Within RPBE ΔSCF on r2SCAN+rVV10 geometries, a C atom (in C2H5Zn; bonded to 2 H, C and Zn) of reacted ZnEt2 (split into C2H5Zn (on Al) and C2H5 (on Al)) on clean Al(111) (coverage 0.91 per nm²) (remark: not checked against measurements; other products may be lower) is found to have a core-level C 1s binding-energy shift (relative to C bonded to 2 H, C and Zn in gaseous ZnEt2, after adding the adsorbate-free surface's work function) of -2.04 eV. Zr in place of one Si atom in the top plane of the Si-terminated NiSi2(111) surface was studied in rev-vdW-DF2 (remark: this method missed its lab check on pure metals), where its substitution energy of Zr for Si relative to bulk Zr and bulk Si equals 0.22 eV and its solute segregation energy (zero at the corresponding site 4.6 Å deep, negative where this site is more stable) equals 0.12 eV.